First-principles data

DFT (LDA) run on 1T-SnSSe (remark: doubtful: it includes the strain energy of another functional's geometry) finished: ΔE_f = -0.39 eV per atom
MACE-MPA-0 (machine-learned potential) run on Ge1 Ni1 Ru1 Si1 (P4mm) finished: ΔE_f = -0.30 eV per atom
PBE+D3(BJ) run on LiScBr4 (Cmmm) finished: ΔE_f = -1.85 eV per atom
DFT (LDA) run on YGaO3 (R-3c) (remark: doubtful: it includes the strain energy of another functional's geometry) finished: ΔE_f = -3.02 eV per atom
DFT-PBEsol run on ordered Ta0.25Nb0.75C (Pmmm) finished: ΔE_f = -0.65 eV per atom
DFT (r2SCAN) run on cubic PbZrO3 (Pm-3m) finished: ΔE_f = -2.71 eV per atom
PET-OMat-S (machine-learned potential) run on Co2 Ir1 Ni1 (P21/m) finished: ΔE_f = 0.03 eV per atom
PET-MAD-S 1.6 (machine-learned potential) run on GeS (germanium monosulfide) (F-43m) finished: ΔE_f = 0.10 eV per atom; vs measured: GeS (orthorhombic, Pnma): formation enthalpy = -69 kJ/mol
TPSS run on Pb2Cd2SnTe5 (R3m) (remark: doubtful: it includes the strain energy of another functional's geometry) finished: ΔE_f = -0.34 eV per atom
DFT (r2SCAN) run on AlIn2GaN4 (Cm) (remark: doubtful: it includes the strain energy of another functional's geometry) finished: ΔE_f = -0.58 eV per atom
LAK run on Co1 Ni1 Ru1 Si6 (Imm2) (remark: doubtful: it includes the strain energy of another functional's geometry) finished: ΔE_f = -0.21 eV per atom
SevenNet-l3i5 (machine-learned potential) run on Mo2 N3 V1 (R32) finished: ΔE_f = -0.60 eV per atom